Simulation summary

* AuSbTe (C2/c): HISS calculated min. direct gap 1.089 eV